Simulation summary

HSE06 predicts that S on C's site next to a vacancy of C in C [Fd-3m] (charge -1, spin 1/2, about D3d symmetry, nucleus: C with 4 C at 1.54 to 1.56 Å, 3.13 Å from the atom with the most spin, mean of 6 alike) has an isotropic ¹³C hyperfine coupling a of 8.68 MHz, an axial ¹³C hyperfine coupling b (A∥ = a + 2b) of 2.06 MHz, a net spin on the atom (in its Voronoi cell) of 0.017 electrons, a net s spin on the atom (in its PAW sphere) of 0.001 electrons and a net p spin on the atom (in its PAW sphere) of 0.007 electrons.